| Compound | Case | Theory | Remark | Result |
|---|---|---|---|---|
| (2×1)-reconstructed Si0.5Ge0.5(100) with each dimer atom capped by a single H | F atom (in F3S; bonded to S; F-S 1.59 Å) of reacted SF4 (split into F3S (on Ge) and F (on Si)), 0.82 nm⁻² coverage | r²SCAN ΔSCF on r²SCAN+rVV10 geometries | its lab check passed, but had no case like this; one random arrangement of the alloy; other products may be lower; less sure, as electrons probably drifted into a level that the hole pulls down | core-level F 1s binding energy (from the vacuum level of the adsorbate-free surface, calibrated to one measured line) 691.04 eV |
| α-cristobalite SiO2(101) with 4.9 Q³ silanols/nm² | F atom (in F4H3N2W; bonded to W; accepting an H bond from O; one of 3 alike) of the adsorbed product of the step O-WF5* + N2H4 → O-WF4(NHNH2)* + HF (earlier: WF6 binds at O-H and loses F as HF), 0.61 nm⁻² coverage | HSE06 ΔSCF on r²SCAN+rVV10 geometries | its lab check passed, but had no case like this; the product may have lower forms | core-level F 1s binding energy (from the vacuum level of the adsorbate-free surface, calibrated to one measured line) 690.90 eV |
| amorphous HfO2 on single-layer WSe2 | added F atom (bonded to 2 W at 2.10 to 2.11 Å with an angle of 100°; 2.1 Å into the monolayer WSe2 from the interface) at a Se vacancy with added 2 F (charge -1; spin moment 1 μB; 1.3 Å into the monolayer WSe2 from the interface) in a stack | PBEsol ΔSCF on HSE06+D3(BJ) geometries | atoms' shifts narrowly missed their lab check; one small model of the interface; the mean of any spin-split line | core-level F 1s binding energy (from the valence band maximum of monolayer WSe2, calibrated to one measured line) 684.48 eV |
| HfO2(-111) (monoclinic, fluorinated, F coverage 18.3 nm⁻²) | F atom (bonded to Mo, and to Hf of the surface) of intact adsorbed MoF6, 0.76 nm⁻² coverage | r²SCAN ΔSCF on r²SCAN+rVV10 geometries | its lab check passed, but had no case like this; the surface is metastable, as it has a lower form; a bond of the surface opens | core-level F 1s binding energy (from the vacuum level of the adsorbate-free surface, calibrated to one measured line) 693.17 eV |
| clean GaAs(110) surface | F atom (bonded to Ga of the surface; F-surface Ga 1.76 Å) of reacted NF3 (split into FN (on As and Ga) and 2 × F (on Ga)), 0.74 nm⁻² coverage | r²SCAN ΔSCF on r²SCAN+rVV10 geometries | its lab check passed, but had no case like this; other products may be lower | core-level F 1s binding energy (from the vacuum level of the adsorbate-free surface, calibrated to one measured line) 688.48 eV |
| Al2O3/GaN(0001) interface | added F atom (bonded to 1 Al at 1.82 Å and 1 Ga at 1.91 Å with an angle of 137°; 0.8 Å into the amorphous Al2O3 from the interface at the Ga face (0001) of GaN) at an O vacancy with added 2 F (charge 0; 0.7 Å into the amorphous Al2O3 from the interface at the Ga face (0001) of GaN) in a stack | HSE06 ΔSCF | atoms' shifts narrowly missed their lab check; one small model of the interface; the glass has partly ordered | core-level F 1s binding energy (from the valence band maximum of GaN, calibrated to one measured line) 683.57 eV |
| adsorbate-free (111) surface of CoSi2 with Si/Co/Si as its top three atomic layers | F atom (bonded to Mo; 3.7 Å above the adsorbate-free surface's top heavy atom; one of 2 alike) of intact adsorbed MoF6, 0.91 nm⁻² coverage | PBEsol ΔSCF on r²SCAN+rVV10 geometries | its lab check passed, but had no case like this; partly dissociated, with a bond stretched by over 18%; at best metastable, as a reacted form is lower | core-level F 1s binding energy (from the Fermi level, calibrated to one measured line) 683.76 eV |
| fluorinated ZnO(10-10) surface of wurtzite, 11.9 F per nm² | surface F atom (bonded to Zn, and to Hf of the adsorbate; 0.3 Å below the adsorbate-free surface's top heavy atom) beside intact adsorbed HfCl4, 0.75 nm⁻² coverage | HSE06 ΔSCF on r²SCAN+rVV10 geometries | its lab check passed, but had no case like this; the surface is metastable, as it has a lower form; at best metastable, as a reacted form is lower; a bond of the surface opens | core-level F 1s binding energy (from the vacuum level of the adsorbate-free surface, calibrated to one measured line) 692.14 eV |
| SiO2 on the polar faces of 4H-SiC (model 4) | added F atom (bonded to 1 H at 0.94 Å; 1.7 Å into the amorphous SiO2 from the interface at the Si face (0001) of 4H-SiC) at a regular C-C bond with added F (charge +1; 0.2 Å into the 4H-SiC from the interface at the Si face (0001) of 4H-SiC) in a stack | PBEsol ΔSCF on HSE06 geometries | atoms' shifts narrowly missed their lab check; one small model of the interface; the passivant doesn't stay bonded at the defect; a bond of the stack has broken; the named bond stays whole, and another breaks | core-level F 1s binding energy (from the valence band maximum of 4H-SiC, calibrated to one measured line) 685.28 eV |
| TiN(001)–amorphous ZrO2–TiN(001) junction with O added at an areal density of 5.2 nm⁻² | added F atom (bonded to 1 Ti at 2.10 Å and 2 Zr at 2.24 to 2.29 Å; 1.9 Å into the amorphous ZrO2 from the electrode's outer plane) at F on O's site (1.9 Å into the amorphous ZrO2 from the electrode's outer plane) in a stack | PBEsol ΔSCF on r²SCAN geometries | atoms' shifts narrowly missed their lab check; one small model of the interface; the oxide's binding energies are probably too high | core-level F 1s binding energy (from the Fermi level, calibrated to one measured line) 685.60 eV |
| TiO2(001) (anatase, hydroxylated, terminal OH at 4.7 nm⁻²) | F atom (bonded to Xe; accepting an H bond from O) of intact adsorbed XeF2, 0.78 nm⁻² coverage | r²SCAN ΔSCF on r²SCAN+rVV10 geometries | its lab check passed, but had no case like this; the real surface's full reconstruction is left out; at best metastable, as a reacted form is lower; less sure, as electrons probably drifted into a level that the hole pulls down | core-level F 1s binding energy (from the vacuum level of the adsorbate-free surface, calibrated to one measured line) 690.62 eV |
| AlN(0001) with a 3:4 ratio of adsorbed F to top-layer Al | surface F atom (bonded to Al, and to Mo of the adsorbate; 0.1 Å below the adsorbate-free surface's top heavy atom) beside intact adsorbed MoO2Cl2, 1.00 nm⁻² coverage | r²SCAN ΔSCF on r²SCAN+rVV10 geometries | its lab check passed, but had no case like this; the slab has an unscreened polarization field; the slab's own field lowers the top's lines by roughly 0.55 eV against the substrate's; a bond of the surface opens | core-level F 1s binding energy (from the vacuum level of the adsorbate-free surface, calibrated to one measured line) 691.78 eV |
| pristine copper (111) substrate | F atom (bonded to Si; one of 2 alike) of intact adsorbed SiF2, 1.14 nm⁻² coverage | r²SCAN ΔSCF on r²SCAN+rVV10 geometries | its lab check passed, but had no case like this | core-level F 1s binding energy (from the Fermi level, calibrated to one measured line) 685.52 eV |
| model of the nitrided Ge(001)–GeO2 interface | added F atom (bonded to 1 Ge at 1.75 Å; 0.3 Å into the Ge from the interface) at a Ge dangling bond (backed by three Ge) with added F (charge 0; 0.7 Å into the Ge from the interface) in a stack | r²SCAN ΔSCF on HSE06 geometries | atoms' shifts narrowly missed their lab check; one small model of the interface | core-level F 1s binding energy (from the valence band maximum of Ge, calibrated to one measured line) 684.19 eV |
| bare Ta(110) | F atom (in F4Mo; bonded to Mo, and to Ta of the surface; one of 4 alike) of reacted MoF6 (split into F4Mo (on Ta) and 2 × F (on Ta)), coverage 0.81 per nm² | r²SCAN ΔSCF on r²SCAN+rVV10 geometries | its lab check passed, but had no case like this; other products may be lower | core-level F 1s binding energy (from the Fermi level, calibrated to one measured line) 684.58 eV |
| OH-terminated m-ZrO2(-111) (4.5 bridging OH nm⁻²) | F atom (bonded to Cl) of intact adsorbed ClF3, 0.75 nm⁻² coverage | PBEsol ΔSCF on r²SCAN+rVV10 geometries | its lab check passed, but had no case like this; at best metastable, as a reacted form is lower; less sure, as electrons probably drifted into a level that the hole pulls down | core-level F 1s binding energy (from the vacuum level of the adsorbate-free surface, calibrated to one measured line) 688.73 eV |
| SiO2 on the polar faces of GaN | added F atom (bonded to 2 Ga at 1.93 to 1.95 Å with an angle of 145°; 0.2 Å into the GaN from the interface at the Ga face (0001) of GaN) at an N vacancy with added F (charge 0; 0.2 Å into the GaN from the interface at the Ga face (0001) of GaN) in a stack | HSE06 ΔSCF | atoms' shifts narrowly missed their lab check; one small model of the interface | core-level F 1s binding energy (from the valence band maximum of GaN, calibrated to one measured line) 683.32 eV |
| β-phase Ga2O3(-201) with an amorphous Al2O3 overlayer | added F atom (bonded to 3 Al at 1.77 to 1.95 Å; 0.5 Å into the amorphous Al2O3 from the interface) at an O vacancy with added 2 F (charge 0; 0.9 Å into the amorphous Al2O3 from the interface) in a stack | r²SCAN ΔSCF on HSE06 geometries | atoms' shifts narrowly missed their lab check; one small model of the interface; the glass has partly ordered | core-level F 1s binding energy (from the valence band maximum of β-Ga2O3, calibrated to one measured line) 684.74 eV |
| clean α-Al2O3(0001) | F atom (bonded to Al of the surface) of reacted SF4 (split into F3S (on O) and F (on Al)), 0.73 nm⁻² coverage | r²SCAN ΔSCF on r²SCAN+rVV10 geometries | its lab check passed, but had no case like this; other products may be lower | core-level F 1s binding energy (from the vacuum level of the adsorbate-free surface, calibrated to one measured line) 689.49 eV |
| Al2O3 on Ge(001) | added F atom (bonded to 1 Ge at 1.77 Å; 0.8 Å into the amorphous Al2O3 from the interface) at a Ge dangling bond (backed by three Ge) with added F (charge 0; 0.4 Å into the amorphous Al2O3 from the interface) in a stack | r²SCAN ΔSCF on HSE06 geometries | atoms' shifts narrowly missed their lab check; one small model of the interface; the defect has rebonded away from its first site | core-level F 1s binding energy (from the valence band maximum of Ge, calibrated to one measured line) 683.72 eV |
| SiO2 on Si0.75Ge0.25(110) biaxially strained to the Si lattice constant | added F atom (bonded to 1 Si at 1.59 Å; 2.1 Å into the amorphous SiO2 from the interface) at a Si dangling bond (backed by two O and one Si) with added F (charge 0; 1.7 Å into the amorphous SiO2 from the interface) in a stack | HSE06 ΔSCF | atoms' shifts narrowly missed their lab check; one small model of the interface | core-level F 1s binding energy (from the valence band maximum of Si0.75Ge0.25, calibrated to one measured line) 685.72 eV |
| bare TiN(100) | F atom (bonded to C, and to Ti of the surface) of intact adsorbed CF3, coverage 0.86 per nm² | RPBE ΔSCF on r²SCAN+rVV10 geometries | its lab check passed, but had no case like this | core-level F 1s binding energy (from the Fermi level, calibrated to one measured line) 686.19 eV |
| hydroxylated β-Ga2O3(010) (5.8 terminal OH/nm², 5.8 bridging OH/nm²) | F atom (in F5W; bonded to W) of the adsorbed product of the step O-H* + WF6 → O-WF5* + HF, 0.73 nm⁻² coverage | HSE06 ΔSCF on r²SCAN+rVV10 geometries | its lab check passed, but had no case like this; the product may have lower forms; less sure, as electrons probably drifted into a level that the hole pulls down | core-level F 1s binding energy (from the vacuum level of the adsorbate-free surface, calibrated to one measured line) 690.14 eV |
| bare (0001) β-Si3N4 | F atom (in C4F5; bonded to C; F-C 1.36 Å) of reacted octafluorocyclobutane (split into C4F5 (on N and Si) and 3 × F (on Si)), 0.67 nm⁻² coverage | HSE06 ΔSCF on r²SCAN+rVV10 geometries | its lab check passed, but had no case like this; the surface is metastable, as it has a lower form; other products may be lower | core-level F 1s binding energy (from the vacuum level of the adsorbate-free surface, calibrated to one measured line) 692.30 eV |
| Al2O3/Si(001) | added F atom (bonded to 1 Si at 1.60 Å; 0.4 Å into the amorphous Al2O3 from the interface) at a Si dangling bond (backed by two Si and one O) with added F (charge 0; 0.2 Å into the Si from the interface) in a stack | PBEsol ΔSCF on HSE06 geometries | atoms' shifts narrowly missed their lab check; one small model of the interface | core-level F 1s binding energy (from the valence band maximum of Si, calibrated to one measured line) 685.54 eV |
| TiN(111)/o-Hf0.5Zr0.5O2/TiN(111) heterostructure with extra O at an areal density of 5.6 nm⁻² | added F atom (bonded to 1 Ti at 2.12 Å and 2 Zr at 2.14 to 2.25 Å; 2.1 Å into the orthorhombic Hf0.5Zr0.5O2 from the electrode's outer plane that the polarization points away from) at interstitial F (2.1 Å into the orthorhombic Hf0.5Zr0.5O2 from the electrode's outer plane that the polarization points away from) in a stack | r²SCAN ΔSCF | atoms' shifts narrowly missed their lab check; one small model of the interface; the oxide has a head-to-head domain wall; the oxide's binding energies are probably too high | core-level F 1s binding energy (from the Fermi level, calibrated to one measured line) 685.95 eV |
| bare bixbyite In2O3(111) | F atom (bonded to 3 In of the surface) of reacted WF6 (split into F5W (on In and O) and F (on In)), coverage 0.56 per nm² | HSE06 ΔSCF on r²SCAN+rVV10 geometries | its lab check passed, but had no case like this; other products may be lower | core-level F 1s binding energy (from the vacuum level of the adsorbate-free surface, calibrated to one measured line) 689.51 eV |
| bare (001) surface of C54-TiSi2 | F atom (bonded to Ti of the surface) of reacted CF (split into C (on Si and Ti) and F (on Ti)), 0.64 nm⁻² coverage | PBEsol ΔSCF on r²SCAN+rVV10 geometries | its lab check passed, but had no case like this; the thin slab distorts; the surface is metastable, as it has a lower form; other products may be lower | core-level F 1s binding energy (from the Fermi level, calibrated to one measured line) 683.80 eV |
| fluorinated bixbyite Y2O3(111), with 3.1 bridging F per nm² | F atom (in C5HF6O2; bonded to C; 3.2 Å above the adsorbate-free surface's top heavy atom; one of 3 alike) of reacted hexafluoroacetylacetone (enol) (split into C5HF6O2 (on Y) and H (on O)), coverage 0.52 per nm² | PBEsol ΔSCF on r²SCAN+rVV10 geometries | its lab check passed, but had no case like this; other products may be lower | core-level F 1s binding energy (from the vacuum level of the adsorbate-free surface, calibrated to one measured line) 693.28 eV |